Simulation summary

At the HSE06+BSE level, Rb$_2$H$_2$Te in C2/c shows an E$_b$ (lowest direct exciton) of 0.880 eV, a lowest dipole-allowed exciton energy of 3.120 eV and a refractive index at λ = 589 nm from the Bethe–Salpeter equation of 2.275. Measurements on unstrained Ta2O5 (phase not stated) find a refractive index of 2.27 (at 488 nm). At the HSE06+BSE level, Ta2O5 in Cmmm (+3.6% biaxial strain in the (100) plane) shows an E$_b$ (lowest direct exciton) of 0.500 eV, a lowest dipole-allowed exciton energy of 3.601 eV and a refractive index at λ = 589 nm from the Bethe–Salpeter equation of 2.399. At the HSE06+BSE level, NaCaLaBr$_6$ in P3 (biaxial ε$_∥$ = -0.75%, (11-20) plane) (remark: doubtful) shows an E$_b$ (lowest direct exciton) of 0.916 eV, a lowest dipole-allowed exciton energy of 4.199 eV and a refractive index at λ = 589 nm from the Bethe–Salpeter equation of 2.139. At the HSE06+BSE level, KBa2O6I in Fm-3m shows an E$_b$ (lowest direct exciton) of 1.354 eV and a refractive index at λ = 589 nm from the Bethe–Salpeter equation of 1.898. At the HSE06+BSE level, SrMgTi$_2$SnO$_8$ in Cm shows an E$_b$ (lowest direct exciton) of 1.316 eV, a lowest dipole-allowed exciton energy of 3.612 eV and a refractive index at λ = 589 nm from the Bethe–Salpeter equation of 2.107. According to HSE06+BSE, LuScTa$_2$O$_8$ in C2 (remark: doubtful) has an E$_b$ (lowest direct exciton) of 0.603 eV and a refractive index at λ = 589 nm from the Bethe–Salpeter equation of 2.245. As measured, MgSO4 (orthorhombic, Cmcm) at ambient pressure has a refractive index of 1.56 (at 589 nm, single value). According to HSE06+BSE, alpha-magnesium sulfate (under an applied pressure of 2.5 GPa) has an E$_b$ (lowest direct exciton) of 1.224 eV and a refractive index at λ = 589 nm from the Bethe–Salpeter equation of 1.667. According to HSE06+BSE, high-temperature tetragonal niobium oxyphosphate has an E$_b$ (lowest direct exciton) of 1.244 eV, a lowest dipole-allowed exciton energy of 4.637 eV and a refractive index at λ = 589 nm from the Bethe–Salpeter equation of 2.024.